Calculated properties

NbFeB2 in Pnma
functional: r2SCAN
E_form: -0.6 eV/atom